First-principles data

Task: estimate the r²SCAN result for the (116) surface of YCo2Ge2 [I4/mmm].
Answer: workfunction 4.11 eV

Task: estimate the r2SCAN+rVV10 result for the Cs4O (211) surface [No. 141].
Answer: workfunction 1.93 eV

Q: What does r²SCAN give for the (100) surface of CeU3O8 [Cmmm]?
A: The workfunction is 3.09 eV.

Task: estimate the r²SCAN result for the GePtZn (201) surface [No. 62].
Answer: workfunction 4.65 eV

Q: What does r²SCAN give for the LuMnSi (201) surface [No. 62]?
A: The workfunction is 3.68 eV.

Task: estimate the r²SCAN result for the (105) surface of Sc5SbS4 [Immm].
Answer: workfunction 3.11 eV

Q: What does r2SCAN+rVV10 give for the Ca2IrLa (041) surface [No. 63]?
A: The workfunction is 2.90 eV.

Task: estimate the r²SCAN result for the Co8Fe4GaSi3 (0001) surface [No. 166].
Answer: workfunction 4.54 eV